First-principles data

Cu(100), with half a layer of Cl in fourfold hollows (c(2×2)), recoil ejection of Cu from the surface, surface-normal outward recoil, Er = 6.634 eV, Cu with 8 Cu-Cu / 2 Cu-Cl bonds to the surface, 1.66 Å below the topmost atom, lateral cell 1.01 nm², 0 K, one trajectory | r2SCAN molecular dynamics | polar ejection angle θ of CuCl₂ at the moment of escape 0 degrees | in-plane centre-of-mass kinetic energy of the CuCl₂ group as it comes free 0.00 eV | kinetic energy of CuCl₂ in its center-of-mass frame as it clears the surface 1.63 eV | substrate kinetic energy as CuCl₂ escapes from the surface 0.19 eV | displacement of the most displaced slab atom as the departing CuCl₂ clears the surface 0.42 angstrom